Calculated properties

With r2SCAN+rVV10, we obtain for the etch step *RuO3 + *Cl → RuO3Cl(g) (the Ru is an adatom, and takes Cl from the terrace) on Ru(0001) with 6.0×10¹⁴ cm⁻² Cl adsorbed on the terrace (1.01 nm² cell) (remark: the saddle may be that of another motion) a ruthenium-chlorine distance in the transition-state geometry, for the bond that forms of 2.71 Å, a Ru–Cl separation at the saddle point (shortest of 3 bonds broken in the reaction) of 2.35 Å, a Ru–Cl separation at the saddle point (longest of 3 bonds broken in the reaction) of 3.68 Å and a lower limit of the imaginary vibrational frequency at the transition state of 50 1/cm.

With rev-vdW-DF2//r2SCAN+rVV10, we obtain for NEt3 adsorbed on Si(100)-(2×1), with one H on each dimer atom (coverage 0.85 per nm², intact) (remark: not checked against measurements) a ΔE_ads (negative means binding) of -0.40 eV.

Calculations on a Zn-on-Ga antisite (ZnGa) in IGZO (No. 10) (Ga and Zn ordered in rows, charge +1, spin 1, about Cs symmetry, nucleus: In with 6 O at 2.14 to 2.24 Å, 3.28 Å from the atom with the most spin, mean of 2 alike) with HSE06 (remark: the isotropic part lacks core polarization) yield a ¹¹⁵In isotropic hyperfine constant of -12.8 MHz and a ¹¹⁵In anisotropic HF coupling A_aniso (A∥ = A_iso + 2A_aniso) of 0.22 MHz.

Calculations on the HF-promoted aqueous hydrolysis of Si(OH)F2-F at the Si-F bond (3 further explicit waters, etchant at 1 mol/L, an alternative to the lowest path found, associative path) with DLPNO-CCSD(T)/CBS//B3LYP-D4 plus ωB97M-V/SMD solvation (remark: this method missed its lab check) yield an activation free energy at 25 °C (largest rise from the reactants or any earlier minimum) of 74.0 kJ mol⁻¹.

With transition-state theory on rev-vdW-DF2//r2SCAN+rVV10 (no better than guessing on published processes), we obtain for the initial uptake of pentakis(dimethylamido)tantalum after the inhibitor acetic acid (100 Pa; a full layer wherever it stays) on bare Cu(111) versus amorphous SiO2 with 4.1 OH per nm² (precursor at 10 Pa) (remark: this method missed its lab check on sticking probabilities; first steps on ideal surfaces, not a film's selectivity; one patch of a glass that a learned potential made; the limits are for a further step that takes 1 s or no time; the slab has a lower form; this approach missed its lab check on selectivity; uptake on Cu(111) is rough) a lower limit of the common logarithm of the Cu(111)-to-SiO2 uptake-rate ratio at 150 °C of -12.6 and an upper bound for the uptake rate on Cu(111) relative to that on SiO2, as log10, at 150 °C of -4.6.

With optB88-vdW//rev-vdW-DF2, we obtain for CH2CHCH* → CHCHCH* + H* on Rh(211) (remark: not checked against measurements) a ΔE of reaction with adsorbates at infinite separation of -0.21 eV.

Calculations on an Cu atom dissolved interstitially in amorphous MgSiO3 (charge 0, mean over cells' lowest sites) with r2SCAN (remark: a learned potential made the glass) yield a Bader partial charge of copper of 0.14 e and a total spin magnetic moment of 1 μ_B.

Calculations on W at the Σ9 (114)[1-10] symmetric tilt grain boundary in bcc Mo (substituting for Mo 3.4 Å from the boundary plane, one solute atom per 0.84 nm²) with r2SCAN (remark: this method missed its lab check) yield a solute binding energy relative to a substitutional site in bulk Mo, negative if bound of 0.01 eV.

Calculations on a Hf atom (in C2H7HfO2; bonded to H and 2 O, and to 2 O of the surface) of the adsorbed product of the step O-Hf(OMe)3* → O-HfH(OMe)2* + H2C=O (earlier: Hf(OMe)4 monomer binds at O-H and loses OMe as MeOH) on (101) surface of α-cristobalite SiO2 with a single-silanol density of 4.9 nm⁻² (coverage 0.61 per nm²) with r2SCAN ΔSCF on r2SCAN+rVV10 geometries (remark: not checked against measurements; the product may have lower forms; less sure for a transition metal in a compound) yield a core-level Hf 4f7/2 binding-energy shift (relative to Hf bonded to 4 O in gaseous Hf(OMe)4) of 0.78 eV, an initial-state part of the Hf 4f7/2 shift (relative to Hf bonded to 4 O in gaseous Hf(OMe)4) of 1.44 eV and a final-state (screening) part of the Hf 4f7/2 shift (relative to Hf bonded to 4 O in gaseous Hf(OMe)4) of -0.66 eV.

Calculations on the band of the bend of OH bonded to three Hf (mixed with the bend of OH bonded to two Hf; the higher in wavenumber of 2 such; one mode per cell) at the reacting site after the step O-H* + HfCl4 → O-HfCl3* + HCl on hydroxylated m-HfO2(001) surface at a bridging OH coverage of 7.6 nm⁻² (1.1 nm² cell) with r2SCAN+rVV10 (remark: the product may have lower forms) yield a relative weight of the specified vibration in the band of 72 %.

With r2SCAN, we obtain for alumina (No. 167) (corundum-type structure, in tension along [0001], other stresses relaxed) (remark: past the first instability in r2SCAN) a frequency of the softest non-translational phonon mode in a small supercell under 15% tensile strain (negative values denote imaginary modes) of 3.75 THz and a frequency of the softest non-translational phonon mode in a small supercell under 17.5% tensile strain (negative values denote imaginary modes) of -1.92 THz.

With r2SCAN-D4/SMD//B3LYP-D4, we obtain for H3PO4-mediated Si–O bond hydrolysis in Si(OH)2F–OSi(OH)3 (SiO2 cluster model) in water (3 further explicit waters, etchant at 1 mol/L, associative path) (remark: this method missed its lab check) a ΔGRC relative to isolated reactants (T = 25 °C) of 5.3 kJ mol⁻¹, a ΔG of TS1 for Si-O bond formation at 25 °C with respect to the separate reactants of 35.8 kJ mol⁻¹, a Gibbs free energy of the first intermediate (adduct) relative to the separated reactants at 25 °C of 26.8 kJ mol⁻¹, a ΔG(IM2) relative to isolated reactants (adduct, T = 25 °C) of 39.0 kJ mol⁻¹ and a relative Gibbs energy of the post-reaction complex (25 °C, separated reactants as zero) of 9.2 kJ mol⁻¹.

With r2SCAN+rVV10, we obtain for bis(cyclopentadienyl)dimethylhafnium adsorbed on a full inhibitor layer of acetic acid (bound by AcOH + NH2* → C2H3O2* + NH3; 4.3 per nm²) on amorphous Si3N4 with 4.3 NH2 and 4.3 NH per nm² (1.16 nm² cell) (remark: not checked against measurements; one patch of a glass that a learned potential made; the slab has a lower form) a non-dissociative adsorption energy (negative if bound) of -0.86 eV.

With HSE06 on r2SCAN geometries, we obtain for an O atom (of a hydroxyl; neighbours In at 2.16 Å (which has 6 O), In at 2.31 Å (6 O); H at 0.969 Å; 0.97 Å from the defect) at interstitial H (charge +1; as a hydroxyl; nearest metals In at 2.6 Å, In at 2.7 Å, Zn at 2.7 Å, Zn at 2.8 Å and Zn at 3.0 Å) in amorphous In-Ga-Zn oxide (In:Ga:Zn = 2:1:2) (remark: such values missed their lab check; a learned potential made the glass) an oxygen-17 quadrupolar coupling C_Q of -6.61 MHz and a η (EFG) of 0.18.

With RPBE//rev-vdW-DF2, we obtain for the dissociation of adsorbed CH3O into adsorbed HCHO and H on the Al/Co-terminated CoAl(110) surface an energy barrier for the surface reaction from the adsorbed initial state of 0.86 eV.

With CCSD(T)//ωB97X-D3(BJ), we obtain for gaseous In(SiH3) (name: (silyl)indium) (remark: not checked against measurements) a VIE of 7.49 eV, an IE_ad of 7.19 eV, a vertical electron affinity (VEA) of 0.66 eV, an adiabatic EA of 0.73 eV and a vertical detachment energy (VDE) of the anion of 0.76 eV.

Calculations on a Ga atom (bonded to 4 O; 2.50 Å from the defect) at an O vacancy holding one H (charge -1; as H on metal; the missing O was bonded to 1 In, 1 Ga and 1 Zn; nearest metals Zn at 1.8 Å, In at 1.8 Å, In at 2.8 Å, In at 2.9 Å and Ga at 3.1 Å) in amorphous In-Ga-Zn oxide (In:Ga:Zn = 4:2:3) with r2SCAN (remark: such values missed their lab check; a learned potential made the glass; metals trap two of the electrons, and in HSE06 such forms are almost never as stable as charge +1; the sign means little, as η is near 1) yield a nuclear quadrupole coupling constant C_Q of ⁷¹Ga of 14.8 MHz and a η (EFG) of 0.91.

With PBEsol, we obtain for a foreign Sn atom on the (111) crystal face of copper (No. 225) (unreconstructed, with the B step (close-packed, with a triangular microfacet), on the vicinal (332) surface with terraces 11.7 Å wide, one Sn per 7.6 Å of step, with Sn in place of a step-edge Cu atom) a Δz above the unrelaxed step-edge atoms of 0.25 Å, a lateral position relative to the bulk-terminated step edge (lower-terrace side positive) of 0.13 Å and a nearest Sn–Cu separation of 2.60 Å.

Calculations on an O atom (bonded to 1 In and 3 Zn; 3.23 Å from the defect) at an O vacancy (charge 0; the missing O was bonded to 1 In and 3 Zn; nearest metals Zn at 1.7 Å, Zn at 1.8 Å, Zn at 2.1 Å, In at 2.2 Å and Zn at 2.9 Å) in amorphous oxide of In and Zn in the atomic ratio 1:5 with r2SCAN (remark: not checked against measurements; a learned potential made the glass; it may ionize in a larger cell; with the core hole its sign may differ) yield a ΔEB(O 1s, initial state) with respect to the pristine-film O average of 0.68 eV and an initial-state contribution to the O 1s binding energy shift, referenced to the same atom with no defect present of 0.12 eV.

Calculations on wurtzite Al0.67Sc0.33N co-doped with Mg (2.08% of cation sites) and Hf (2.08% of cation sites) (stress-free, one quasi-random Al30Sc16HfMgN48 cell, single domain) with r2SCAN+rVV10 (remark: not checked against measurements) yield an elastic modulus C11 of 306 GPa, an elastic modulus C12 of 151 GPa, an elastic modulus C13 of 134 GPa, an elastic modulus C33 of 199 GPa and an elastic modulus C44 of 103 GPa.

With one-shot HSE06 on r2SCAN+rVV10 orbitals and geometries, we obtain for an isolated MgO(110) slab of 10 cation planes built from the B1 (Fm-3m) phase (2×2 cell, with 2 × (O added as a peroxide) on each face per 50 Å² cell) (remark: not checked against measurements; the k-mesh can miss a band edge) an ionization energy averaged over both surfaces of 6.56 eV, an E_vac − E_CBM averaged over both faces of 1.88 eV and a theoretical band gap (counting any surface states) of 4.68 eV.

With HSE06 (relaxed in HSE06), we obtain for interstitial oxygen in amorphous indium gallium zinc oxide (In:Ga:Zn = 3:1:1) (at a site where it rests at charge 0 as a peroxide ion, with O bonded to Ga at 1.89 Å, In at 2.23 Å, and O bonded to Zn at 2.03 Å, In at 2.24 Å) (remark: a learned potential made the glass; not checked against measurements, and a related check on crystals missed; one site in one model) a (0/-) charge transition level below the CBM of -0.13 eV, a (-/2-) charge transition level below the CBM of 1.14 eV, a (0/2-) charge transition level above the VBM of 1.85 eV, a (0/-) charge transition level above the VBM of 2.49 eV and a (-/2-) charge transition level above the VBM of 1.22 eV.

With transition-state theory on rev-vdW-DF2//r2SCAN+rVV10, we obtain for bis(ethylbenzene)molybdenum adsorbed on a full inhibitor layer of butylphosphonic acid (bound by BuPO3H2 → PC4H10O3* + ½ H2; 5.6 per nm²), less one molecule per cell, on bare TiN(100) surface (1.78 nm² cell, gas at 10 Pa) (remark: not checked against measurements; its electronic state is in doubt; with estimated vibrations) a log10 θ_mol,eq (fractional, non-reactive) at 250 °C of -10.7.

With CCSD(T)//ωB97X-D3(BJ), we obtain for the gas-phase dissociative electron attachment e⁻ + In(allyl)Me2 → InMe2⁻ + allyl (remark: not checked against measurements) a 0 K thermochemical threshold energy of 0.82 eV.

With r2SCAN with HSE06 band edges, we obtain for B replacing O (BO) in ordered Hf0.5Zr0.5O2 (No. 2) (an ordered alloy, on the 2i site with 1 Hf + 2 Zr + 1 O neighbours at a mean 2.20 Å) (remark: a further charge may be stable) a most positive stable charge of 5 e and a lowest stable charge state q of -3 e.

Calculations on BaTiO3 (perovskite, 8 f.u. cell, 1 Hf in place of Ti) (stress-free, space group R3m, pseudocubic axes a ≤ b ≤ c, single domain at 0 K and fixed strain) with r2SCAN+rVV10 with PBEsol's Born charges and ε∞ (remark: this method missed its lab check; the cell is polar, so this may be a frozen ferroelectric's response) yield an effective k value along c over ±1 MV/cm of 42.0, a field-induced polarization at 1 MV/cm along c (stiffer field polarity) of 3.24 μC/cm2, a volumetric energy density stored at a c-axis bias of 1 MV/cm of the stiffer polarity of 1.58 J/cm³, a polarization change ΔP from 0 to 1 MV/cm along the softer of the ±c directions of 4.01 μC/cm2 and a stored energy density at 1 MV/cm along c (softer field polarity) of 2.10 J/cm³.

Calculations on wurtzite GaN co-doped with Zn (4.17% of cation sites) and Hf (4.17% of cation sites) (stress-free, one quasi-random Ga44Zn2Hf2N48 cell, single domain) with LDA (remark: not checked against measurements) yield an elastic modulus C11 of 348 GPa, an elastic modulus C12 of 140 GPa, an elastic modulus C13 of 107 GPa, an elastic modulus C33 of 378 GPa and an elastic modulus C44 of 90 GPa.

Calculations on antipolar orthorhombic (Pbca) ZrO2 with Gd on 6.25% of the cation sites and compensating vacancies on 1.56% of the O sites (clamped to the polar phase's (111) plane at 0% biaxial strain, in its own lowest orientation, one quasi-random Zr30Gd2O63 cell) with r2SCAN+rVV10 (remark: not checked against measurements) yield a shortest edge length of the pseudo-cubic unit cell of 5.061 Å, an intermediate pseudo-cubic cell parameter of 5.119 Å and a longest pseudocubic lattice parameter of 5.274 Å.

With r2SCAN+rVV10, we obtain for calcium and molybdenum co-doped ZrO2, monoclinic P21/c polymorph, 3.12% and 3.12% of cation sites respectively (stress-free, one quasi-random Zr30CaMoO64 cell) (remark: not checked against measurements) a tr(ε∞)/3 of 4.99.

With RPBE//rev-vdW-DF2, we obtain for the reaction SiCH3* + H* → CH4* + Si* on Si-terminated tetragonal MoSi2(112) precovered with 14.5 O per nm² (1.24 nm² cell) (remark: the layer has a lower arrangement that the search missed; the surface itself rearranges; the layer rearranges into a higher form than its reference, and a lower one may exist; may include a further rebuilding of the surface) a difference in gas-referenced transition-state energy between the covered and clean surfaces (covered − clean) of 1.54 eV.

Calculations on a shorted BaTiO3-based FeCAP (P4mm phase, (001) orientation) with Ir(001) electrodes (16 cation planes thick, ending in TiO2 below and BaO above, fcc Ir strained to fit the film, abrupt single-domain model, polarized toward the top interface) with PBEsol with a finer k-mesh on r2SCAN+rVV10 geometries (remark: the same calculation in HSE06 missed its lab check) yield an EC − EF at the interface that the polarisation points away from of 0.31 eV, an electron barrier Φe at the interface with positive bound polarization charge of 0.82 eV, a Schottky barrier for holes ΦBp (P away from the contact) of 1.53 eV and a φBp at the interface where P points from the film into the electrode of 1.01 eV.

With LDA, we obtain for a stack of α-In2Se3 (fourfold side down), α-In2Se3 (fourfold side down) and α-In2Se3 (fourfold side up) (bottom to top) in AbBcA BaAcB AcBbA stacking (sites lettered from the bottom, anions in capitals) (remark: not checked against measurements) a fixed lattice constant (a = a_monolayer) of 3.982 Å.